Calculated properties

| Formula | Symmetry | System | Theory | Calculated energy band gap [eV] |
|---|---|---|---|---|
| C$_{2}$H$_{6}$Zn | P2$_{1}$/c, no. 14 | under an applied pressure of 2 GPa | r²SCAN+D4 | 4.49 |
| AsBa$_{2}$BiCa$_{2}$S | I4mm, no. 107 | in the unit cell of Ba$_{2}$Ca$_{2}$SbBiS | SOGGA | 0.42 |
| ordered Hg$_{0.25}$Cd$_{0.75}$S | R3m, no. 160 | - | PBEsol+D3(BJ) | 0.60 |
| Ag8Al | I4/mmm | - | r²SCAN+SOC | 0.00 |
| Cd2HfZrN4 | P2/m | - | HISS+SOC | 3.28 |
| ordered Hf$_{1.5}$Ti$_{0.5}$O | C2/m, no. 12 | in the unit cell of Hf$_{3}$ZrO$_{2}$ | r²SCAN+D3(BJ) | 0.00 |
| AlGaSe$_{3}$ | Pmm2, no. 25 | - | LDA | 0.72 |
| Zn2AlNSe2 | Cmc2_1 | - | HSE06 | 2.84 |